trigonal Bi2BaO6 (P-31m) by HSE → formation energy -1.37 eV atom⁻¹
rhombohedral In4Al3As2Bi5 (R3m) by OFR2 (remark: doubtful: it includes the strain energy of another functional's geometry) → formation energy -0.06 eV atom⁻¹
monoclinic Ag3Al3Ti2 (Pm) by AM05 (remark: doubtful: the cells may differ in a second way, such as a distortion that only some of them made, so their differences needn't come from the stated change) → formation energy -0.19 eV atom⁻¹
monoclinic Al4GaBAs6 (Cm) by HSE → formation energy -0.41 eV atom⁻¹
Ta3Fe (P4/mmm) by RPA@PBEsol (remark: doubtful: it includes the strain energy of another functional's geometry) → formation energy -0.07 eV atom⁻¹
orthorhombic Al4GeSnO10 (Amm2) by GGA-PBEsol → formation energy -2.52 eV atom⁻¹
orthorhombic AlZnAsO (Pca21) by r2SCAN+D3(BJ) → formation energy -1.13 eV atom⁻¹
rhombohedral Sn2AlLiO6 (R3) by DFT-LDA (remark: doubtful: it includes the strain energy of another functional's geometry) → formation energy -2.39 eV atom⁻¹
orthorhombic Be4Li4AsP3 (Imm2) by GGA-PBEsol → formation energy -0.52 eV atom⁻¹
hexagonal SrCsCO3F (P-6m2) by GGA-PBEsol → formation energy -2.48 eV atom⁻¹
BaY4Ca (P4/mmm) by GGA-PBEsol → formation energy 0.12 eV atom⁻¹
orthorhombic Ru2B (Pnnm) by r²SCAN → formation energy -0.01 eV atom⁻¹
monoclinic AgKH2 (C2/m) by AM05 → formation energy -0.05 eV atom⁻¹
cubic HgMg2Ge (Fm-3m) by r²SCAN → formation energy -0.15 eV atom⁻¹
trigonal LiRbGeF6 (P312) by HSE → formation energy -2.88 eV atom⁻¹
chalcopyrite CuAlS2 (I-42d) by rev-vdW-DF2 (remark: doubtful: it includes the strain energy of another functional's geometry) → formation energy -0.94 eV atom⁻¹